monoclinic CaAg(SeO$_3$)$_2$ (C2/c, monoclinic) was studied in r2SCAN meta-GGA, where its electron density-of-states effective mass equals 11 m_e, its conduction band effective density of states N$_c$ at 300 K equals 8.9e+20 cm⁻³, its spacing of the two lowest conduction bands in the spin channel of the CBM equals 0.00 eV, its effective mass (holes) equals 8.3 m_e, its valence band DOS mass equals 8.9 m_e and its effective DOS N$_v$ (T = 300 K) equals 6.6e+20 cm⁻³.

HgAsP (P3m1) was studied in r2SCAN+rVV10, where its electron density-of-states effective mass equals 0.59 m_e, its conduction band effective density of states N$_c$ at 300 K equals 1.1e+19 cm⁻³, its splitting between the lowest and second-lowest conduction bands equals 1.01 eV, its effective mass (holes) equals 0.33 m_e, its valence band DOS mass equals 2.3 m_e and its effective DOS N$_v$ (T = 300 K) equals 8.7e+19 cm⁻³.

monoclinic CsLa(CO$_3$)$_2$ (C2/c, monoclinic) was studied in r2SCAN meta-GGA, where its electron density-of-states effective mass equals 2.5 m_e, its conduction band effective density of states N$_c$ at 300 K equals 9.9e+19 cm⁻³, its splitting between the lowest and second-lowest conduction bands equals 0.12 eV, its effective mass (holes) equals 6.8 m_e, its valence band DOS mass equals 8.1 m_e and its effective DOS N$_v$ (T = 300 K) equals 5.8e+20 cm⁻³.

KLi3GeO4 (P-1) was studied in r2SCAN meta-GGA, where its electron density-of-states effective mass equals 0.53 m_e, its conduction band effective density of states N$_c$ at 300 K equals 9.7e+18 cm⁻³, its splitting between the lowest and second-lowest conduction bands equals 1.31 eV, its effective mass (holes) equals 6.0 m_e, its valence band DOS mass equals 6.5 m_e and its effective DOS N$_v$ (T = 300 K) equals 4.1e+20 cm⁻³.

Within r2SCAN+rVV10, monoclinic Y$_2$Br$_2$Cl (C2/m, monoclinic) is found to have an electron density-of-states effective mass of 3.4 m_e, a conduction band effective density of states N$_c$ at 300 K of 1.5e+20 cm⁻³, a splitting between the lowest and second-lowest conduction bands of 0.04 eV, an effective mass (holes) of 6.2 m_e, a valence band DOS mass of 9.4 m_e and an effective DOS N$_v$ (T = 300 K) of 7.2e+20 cm⁻³.

CaZnAsBr (R-3m) was studied in r2SCAN+rVV10, where its electron density-of-states effective mass equals 0.50 m_e, its conduction band effective density of states N$_c$ at 300 K equals 8.9e+18 cm⁻³, its splitting between the lowest and second-lowest conduction bands equals 1.03 eV, its effective mass (holes) equals 0.73 m_e, its valence band DOS mass equals 1.9 m_e and its effective DOS N$_v$ (T = 300 K) equals 6.7e+19 cm⁻³.

KCuTeBr6 (C2) was studied in r2SCAN+rVV10, where its electron density-of-states effective mass equals 4.2 m_e, its conduction band effective density of states N$_c$ at 300 K equals 2.1e+20 cm⁻³, its splitting between the lowest and second-lowest conduction bands equals 0.12 eV, its effective mass (holes) equals 7.6 m_e, its valence band DOS mass equals 9.0 m_e and its effective DOS N$_v$ (T = 300 K) equals 6.8e+20 cm⁻³.

Eu2Si2O7 (P21/c) was studied in r2SCAN meta-GGA, where its electron density-of-states effective mass equals 20 m_e, its conduction band effective density of states N$_c$ at 300 K equals 2.2e+21 cm⁻³, its spacing of the two lowest conduction bands in the spin channel of the CBM equals 0.00 eV, its separation between E$_c$↑ and E$_c$↓ equals 3.93 eV, its effective mass (holes) equals 4.5 m_e and its valence band DOS mass equals 3.1 m_e.

Within r2SCAN meta-GGA, LaCuO3 (Pnma) is found to have an electron density-of-states effective mass of 1.6 m_e, a conduction band effective density of states N$_c$ at 300 K of 5.1e+19 cm⁻³, a spacing of the two lowest conduction bands in the spin channel of the CBM of 1.00 eV, an effective mass (holes) of 0.59 m_e, a valence band DOS mass of 1.7 m_e and an effective DOS N$_v$ (T = 300 K) of 5.6e+19 cm⁻³.

Within r2SCAN+rVV10, monoclinic K$_2$PbCd$_2$Te$_4$ (C2/m, monoclinic) is found to have an electron density-of-states effective mass of 0.58 m_e, a conduction band effective density of states N$_c$ at 300 K of 1.1e+19 cm⁻³, a splitting between the lowest and second-lowest conduction bands of 0.08 eV, an effective mass (holes) of 0.62 m_e, a valence band DOS mass of 1.9 m_e and an effective DOS N$_v$ (T = 300 K) of 6.7e+19 cm⁻³.

Within r2SCAN+rVV10, triclinic C$_{22}$H$_{12}$N$_6$NiS$_4$ (P$\bar{1}$, triclinic) is found to have an electron density-of-states effective mass of 3.3 m_e, a conduction band effective density of states N$_c$ at 300 K of 1.5e+20 cm⁻³, a spacing of the two lowest conduction bands in the spin channel of the CBM of 0.21 eV, an effective mass (holes) of 2.4 m_e, a valence band DOS mass of 3.2 m_e and an effective DOS N$_v$ (T = 300 K) of 1.5e+20 cm⁻³.

CsNaRu2O8 (C2/m) was studied in r2SCAN meta-GGA, where its electron density-of-states effective mass equals 8.7 m_e, its conduction band effective density of states N$_c$ at 300 K equals 6.4e+20 cm⁻³, its spacing of the two lowest conduction bands in the spin channel of the CBM equals 0.03 eV, its effective mass (holes) equals 26 m_e, its valence band DOS mass equals 11 m_e and its effective DOS N$_v$ (T = 300 K) equals 9.2e+20 cm⁻³.

Within r2SCAN+U+rVV10, K4MnCl6 (Im-3m) is found to have an electron density-of-states effective mass of 0.48 m_e, a conduction band effective density of states N$_c$ at 300 K of 8.3e+18 cm⁻³, a spacing of the two lowest conduction bands in the spin channel of the CBM of 0.40 eV, an effective mass (holes) of 2.0 m_e, a valence band DOS mass of 6.9 m_e and an effective DOS N$_v$ (T = 300 K) of 4.5e+20 cm⁻³.

Within r2SCAN meta-GGA, tetragonal Ba$_2$NpO$_2$N$_2$ (I4/mmm, tetragonal) is found to have an electron density-of-states effective mass of 1.7 m_e, a conduction band effective density of states N$_c$ at 300 K of 5.5e+19 cm⁻³, a spacing of the two lowest conduction bands in the spin channel of the CBM of 0.00 eV, an effective mass (holes) of 0.47 m_e, a valence band DOS mass of 1.5 m_e and an effective DOS N$_v$ (T = 300 K) of 4.7e+19 cm⁻³.

triclinic C$_{11}$H$_7$ClO$_3$ (P$\bar{1}$, triclinic) was studied in r2SCAN+rVV10, where its electron density-of-states effective mass equals 6.4 m_e, its conduction band effective density of states N$_c$ at 300 K equals 4.1e+20 cm⁻³, its splitting between the lowest and second-lowest conduction bands equals 0.10 eV, its effective mass (holes) equals 7.9 m_e, its valence band DOS mass equals 11 m_e and its effective DOS N$_v$ (T = 300 K) equals 9.3e+20 cm⁻³.

Within r2SCAN+rVV10, orthorhombic Sc$_3$AlTe$_6$ (Cmc2$_1$, orthorhombic) is found to have an electron density-of-states effective mass of 1.6 m_e, a conduction band effective density of states N$_c$ at 300 K of 5.3e+19 cm⁻³, a splitting between the lowest and second-lowest conduction bands of 0.01 eV, an effective mass (holes) of 0.54 m_e, a valence band DOS mass of 0.90 m_e and an effective DOS N$_v$ (T = 300 K) of 2.1e+19 cm⁻³.